Calculations on tetragonal SiS$_{2}$ in I$\bar{4}$2d with DD-r2SCANH yield a calculated bandgap energy of 4.84 eV.